Computed values

Ba4HfO6 (space group R-3c) by r²SCAN => nearest neighbours (Hf–O) 2.12 Å, nearest neighbours (Ba–O) 2.63 Å
Ta5Ge3 (space group No. 140) by r²SCAN => nearest neighbours (Ge–Ge) 2.58 Å, nearest neighbours (Ta–Ta) 2.58 Å, nearest neighbours (Ta–Ge) 2.68 Å
Ag2CO3 (space group No. 15) by r2SCAN+rVV10 => nearest neighbours (C–O) 1.28 Å, nearest neighbours (Ag–O) 2.20 Å
GaCrSnO6 (space group P42nm) by r²SCAN => nearest neighbours (Cr–O) 1.85 Å, nearest neighbours (Ga–O) 1.96 Å, nearest neighbours (Sn–O) 2.03 Å
Ag5Pb2O6 (space group No. 162) by r²SCAN => nearest neighbours (Ag–O) 2.12 Å, nearest neighbours (Pb–O) 2.24 Å
EuAuAs (space group No. 194) by r²SCAN => nearest neighbours (Au–As) 2.57 Å, nearest neighbours (Eu–Au) 3.30 Å
Nb2VO6 (space group No. 136) by r²SCAN => nearest neighbours (Nb–O) 1.98 Å, nearest neighbours (V–O) 2.07 Å
LaCmO2Br2 (space group No. 99) by r2SCAN+rVV10 => nearest neighbours (Cm–O) 2.34 Å, nearest neighbours (La–O) 2.38 Å, nearest neighbours (Cm–Br) 3.24 Å, nearest neighbours (La–Br) 3.24 Å
C2H6Ag2N12 (space group No. 15) by r2SCAN+rVV10 => nearest neighbours (N–H) 1.02 Å, nearest neighbours (N–N) 1.28 Å, nearest neighbours (C–N) 1.34 Å, nearest neighbours (Ag–N) 2.23 Å
SrTi(AsO4)2 (space group No. 12) by r²SCAN => nearest neighbours (As–O) 1.65 Å, nearest neighbours (Ti–O) 1.89 Å, nearest neighbours (Sr–O) 2.58 Å
Sc12Fe6Sn (space group No. 204) by r²SCAN => nearest neighbours (Fe–Fe) 2.13 Å, nearest neighbours (Sc–Fe) 2.54 Å, nearest neighbours (Sc–Sn) 3.21 Å
Ag3InAl2Se6 (space group No. 82) by r2SCAN+rVV10 => nearest neighbours (Al–Se) 2.39 Å, nearest neighbours (In–Se) 2.59 Å, nearest neighbours (Ag–Se) 2.63 Å